Calculated properties

1. monoclinic tantalum niobium tungsten silicide (Ta2NbWSi8) (space group #10), Hf_Ta defect (site 2 of 2), 1 in 8: r²SCAN (remark: doubtful) density of states within about 0.4 eV of the Fermi level 0.243 states/eV per atom
2. CsCdAs (space group P4/nmm), (100) surface, 13.8 Å film: PBEsol surface energy 0.38 J/m2
3. orthorhombic rubidium gold oxide (Rb7Au5O2) (space group #71): HSE06 (remark: doubtful: the result may owe much to the strain of another method's geometry) computed widest gap near the Fermi level 0.271 eV, computed gap between filled and empty levels 0.271 eV
4. orthorhombic La3GeSe2 (space group #71): PBEsol density of states within about 0.4 eV of the Fermi level 0.386 states/eV per atom
5. TaPtZn2 (space group P4mm): HSE03+SOC density of states within about 0.2 eV of the Fermi level 0.238 states/eV per atom, mean Fermi velocity 6.798 10⁵ m/s
6. hexagonal Ir-Zn-Ga compound IrZnGa (space group #189): PBEsol elastic constant C33 235.4 GPa, elastic constant C44 51.31 GPa, Poisson's ratio (Hill average) 0.368, longitudinal speed of sound in a polycrystal 4.385 km/s, transverse speed of sound in a polycrystal 2.004 km/s, elastic Debye temperature 276.6 K
7. rhombohedral Ge2O3 (space group #148), sheet, 1 layer: r2SCAN+rVV10 hole mass (harmonic mean over directions) 1.248 m_e
8. orthorhombic dicopper trioxide (space group #43), (010) face, 11.9 Å film: LDA+U (remark: doubtful: it includes the strain energy of another functional's geometry) surface energy 1.67 J/m2
9. orthorhombic Co-Pt-Ni compound Co2PtNi4 (space group #44), (010) face, 8.7 Å film: EAM (force field) surface energy 2.14 J/m2
10. tetragonal copper indium selenide (Cu3InSe4) (space group #121), (100) face, 14.0 Å film: HSE06 (remark: doubtful: it includes the strain energy of another functional's geometry) surface energy 0.62 J/m2
11. hexagonal Zr-Pd-Al compound Zr2PdAl3 (space group #194): PET-OMat-S (machine-learned potential) shear modulus (Hill average) 74.76 GPa, Young's modulus (Hill average) 185.4 GPa, elastic constant C11 218.0 GPa, elastic constant C12 53.82 GPa, elastic constant C13 79.92 GPa, elastic constant C33 206.3 GPa
12. cubic Mg-Sc-Zn-In compound MgScZnIn (space group #216), Au_Mg defect, 1 in 8: HSE06 density of states within about 0.4 eV of the Fermi level 0.295 states/eV per atom